Task: estimate the SevenNet-l3i5+D3(BJ) (machine-learned potential) result for a phosphorus atom occupying a sulfur lattice site (PS) (site 4 of 4) in As4Cu6Hg3S12 (R3) (1/12 substitution).
Answer: substitution energy 0.82 eV

Q: What does PBE give for a substitutional iron impurity (FeCu) in face-centered cubic copper (1/27 substitution)?
A: The substitution energy is 0.82 eV.

Task: estimate the PBE result for Sb substituting for Sn (site 2 of 2) in Sn2Si3Ge5 (Cm) (1 in 6).
Answer: substitution energy 0.47 eV

Task: estimate the PBE result for a palladium atom occupying a cobalt lattice site (PdCo) in NiCo2S4 (nickel cobalt sulfide) (I4_1/amd) (1/8 substitution) (remark: doubtful: it includes the strain energy of another functional's geometry).
Answer: substitution energy 0.62 eV

Q: What does PBEsol give for Nb substituting for Mo in ReMoO6 (P4mm) (1 in 4) (remark: doubtful)?
A: The substitution energy is -1.55 eV.

Q: What does PET-OMat-S (machine-learned potential) give for an aluminum atom occupying a silicon lattice site (AlSi) in O7ScSi2Y (C2) (1/6 substitution)?
A: The substitution energy is 1.73 eV.

Task: estimate the PBEsol result for Zn substituting for Na in NaScO2 (R-3m) (under +4.5% of biaxial strain in the (0001) plane, 1 in 7).
Answer: substitution energy 3.25 eV

Task: estimate the PBE result for a silicon atom occupying a boron lattice site (SiB) in BMgNaO3 (C2/c) (1/6 substitution) (remark: doubtful).
Answer: substitution energy 1.95 eV

Q: What does PBE give for an arsenic atom occupying a sodium lattice site (AsNa) in Au2Na (Fd-3m) (1/8 substitution) (remark: doubtful)?
A: The substitution energy is 1.93 eV.

Task: estimate the LDA result for Si substituting for In in InS (P63/mmc) (1 in 16) (remark: doubtful: it includes the strain energy of another functional's geometry).
Answer: substitution energy 1.24 eV

Q: What does rSCAN give for a germanium atom occupying a phosphorus lattice site (GeP) (site 3 of 3) in Al2As3Ga4P3 (P3m1) (1/9 substitution) (remark: doubtful: it includes the strain energy of another functional's geometry)?
A: The substitution energy is 1.90 eV.

Task: estimate the PET-OMAD-S (machine-learned potential) result for a silicon atom occupying a gallium lattice site (SiGa) in AlGaIn2Sb4 (P-4m2) (1/4 substitution).
Answer: substitution energy 0.78 eV

Task: estimate the PET-OMat-S (machine-learned potential) result for a tantalum atom occupying a zirconium lattice site (TaZr) in Ga3Zr (I4/mmm) (1/9 substitution).
Answer: substitution energy 1.36 eV

Q: What does optB86b-vdW give for a chlorine atom occupying a selenium lattice site (ClSe) (next to 3 Ta) in MoSe4Ta (P-6m2) (1/16 substitution) (remark: doubtful: it includes the strain energy of another functional's geometry)?
A: The substitution energy is -1.11 eV.

Q: What does PBE+D3(BJ) give for Bi substituting for Se in Sn3S5Se (P3m1) (1 in 4) (remark: doubtful)?
A: The substitution energy is 1.31 eV.

Q: What does SevenNet-0 (machine-learned potential) give for a chlorine atom occupying a fluorine lattice site (ClF) in KAuF4 (potassium tetrafluoroaurate) (I4/mcm) (1/16 substitution)?
A: The substitution energy is 1.41 eV.